First-principles data

The reaction F* + BuSH → SBu* + HF (BuSH = butanethiol) on amorphous HfO2 with 6.7 × 10¹⁴ F atoms/cm² (at a gas pressure of 10 Pa, in a 1.19 nm² simulation cell) was studied in transition-state theory on rev-vdW-DF2//r2SCAN+rVV10 (remark: this method missed its lab check on sticking probabilities; includes a rearrangement of the surface; one patch of a glass that a learned potential made; the slab has a lower form), where its Arrhenius activation energy of the reaction from the adsorbed state at 250 °C equals 1.51 eV and its base-10 logarithm of the unimolecular rate constant from the adsorbed state in s⁻¹ at 250 °C equals -1.8.
The reaction [C4H11O3P]* + Ru(tmm)(CO)3 → [C4H11O3P]Ru(tmm)(CO)2* + CO (Ru(tmm)(CO)3 = tricarbonyl(trimethylenemethane)ruthenium) at a full inhibitor layer of butylphosphonic acid (bound by BuPO3H2 + OH* → PC4H10O3* + H2O; 4.5 per nm²) on hydroxylated m-ZrO2(-111) with 4.5 × 10¹⁴ bridging OH/cm² (at a gas pressure of 10 Pa, in a 1.33 nm² simulation cell) was studied in transition-state theory on HSE06-D3(BJ)//r2SCAN+rVV10 (remark: not checked against measurements; an unconfirmed saddle; the reference layer relaxed to a lower form; with estimated vibrations), where its Arrhenius activation energy of the reaction from the adsorbed state at 250 °C equals 2.11 eV, its base-10 logarithm of the unimolecular rate constant from the adsorbed state in s⁻¹ at 250 °C equals -7.1, its log10 of the reverse rate constant in s⁻¹ at 250 °C equals 10.2 and its log10 γ (γ = reaction probability per collision) at 250 °C equals -22.3.